* ZnCd2SeTe2(010) [Cm, monoclinic], 8.8 Å thin film: LDA ionization potential 5.54 eV
* B2 NiMn [Pm-3m]: PBEsol density of states within about 0.4 eV of the Fermi level 0.805 states/eV per atom, spin polarisation near the Fermi level -41.80 %, largest spin moment on one atom 3.422 μB
* Ga8Sn [I4/mmm]: LDA density of states within about 0.2 eV of the Fermi level 0.373 states/eV per atom
* PdRhScMg(110) [F-43m, cubic], 8.9 Å thin film: r2SCAN (remark: doubtful) density of states within about 0.2 eV of the Fermi level 0.453 states/eV per atom
* InNi2Np2(100) [P4/mbm, tetragonal], 10.5 Å thin film: r2SCAN (remark: not the ground state) magnetic moment 1.53 μB/atom
* YSc2AlO6 [R3], neutral Cu interstitial, 40-atom cell: WC (remark: doubtful: the run may have ended in a false, metastable or unconverged electronic or spin state) net spin moment of the cell 0.001 μB, largest spin moment on one atom 0.000 μB
* W3TaS4Se4 [Pm, monoclinic], antimony incorporated on the tungsten sublattice (SbW) (site 3 of 3), sublattice concentration 1/6: HSE06+D3(BJ) (remark: doubtful: it includes the strain energy of another functional's geometry) substitution energy 5.07 eV
* Rh12Ir3Fe [P4/mmm, tetragonal]: MACE-MPA-0 (machine-learned potential) bulk modulus 306 GPa